Computed values

Crystal & Space group & Case & Theory & Remark & Result \\
\hline
Th2Al & I4/mcm & (101) surface, 4.5 Å film & r2SCAN meta-GGA & - & avg. NN distance rNN 3.053 angstrom; slab thickness between the outermost nuclei 2.908 angstrom; minimum interatomic distance 2.951 angstrom \\
SnCd2Se2Te(11-20) slab & P3m1, #156 & 4.2 Å film & DFT (PBEsol) & - & avg. NN distance rNN 2.631 angstrom; slab thickness between the outermost nuclei 3.035 angstrom; minimum interatomic distance 2.531 angstrom \\
LiCoF4(010) slab & P2_1/c, #14 & 7.2 Å film & r2SCAN meta-GGA & not the ground state & avg. NN distance rNN 1.835 angstrom; slab thickness between the outermost nuclei 6.545 angstrom; minimum interatomic distance 1.771 angstrom \\
ordered In0.2Al0.8P(11-20) slab & R3m, #160 & 3.9 Å film & DFT (PBEsol) & - & avg. NN distance rNN 2.317 angstrom; slab thickness between the outermost nuclei 2.715 angstrom; minimum interatomic distance 2.292 angstrom \\
Hf2Zr2CN3 & R3m & (11-20) surface, 8.1 Å film & DFT (PBEsol) & - & avg. NN distance rNN 2.170 angstrom; slab thickness between the outermost nuclei 6.474 angstrom; minimum interatomic distance 2.101 angstrom \\
TaReSi4 & C2/m & (100) surface, 7.9 Å film & DFT (PBE) & - & avg. NN distance rNN 2.539 angstrom; slab thickness between the outermost nuclei 6.769 angstrom; minimum interatomic distance 2.490 angstrom \\
NiAl2 & - & (001) film, about 12 Å thick ({001} on the underlying tetragonal axes), with Sn for the outermost Al & DFT (PBE) & - & avg. NN distance rNN 2.605 angstrom; separation of the outermost nuclei along the surface normal 11.60 angstrom; nearest-neighbour distance from a substitution site to the rest of the slab 2.929 angstrom \\
LaCuOTe(100) slab & P4/nmm, #129 & 8.4 Å film & DFT (PBE) & - & avg. NN distance rNN 2.419 angstrom; slab thickness between the outermost nuclei 6.603 angstrom; minimum interatomic distance 2.225 angstrom \\